DFT results

RPA@PBEsol gives cubic Co4AlSi3 [Im-3m, no. 229] (remark: doubtful: it includes the strain energy of another functional's geometry) a ΔE_mix vs. Pm-3m CoSi and Pm-3m CoAl of -50.70 meV atom⁻¹. RPA@PBEsol predicts that cubic Co4Al3Si [Im-3m, no. 229] (remark: doubtful: it includes the strain energy of another functional's geometry) has a ΔE_mix vs. Pm-3m CoSi and Pm-3m CoAl of -3.356 meV atom⁻¹.